Calculated properties

Task: estimate the rev-vdW-DF2 result for SiH2I adsorbed on Ru/Si-terminated CsCl-type RuSi(110) precovered with 3.1 PF3 per nm² (lateral cell area: 0.97 nm²).
Answer: shortest interfacial Si–Ru bond, adsorbate Si to surface Ru 2.38 Å, shortest interfacial I–Ru bond, adsorbate I to surface Ru 2.83 Å, adsorbate Si–H bond length 1.50 Å and adsorbate Si–I bond length 2.61 Å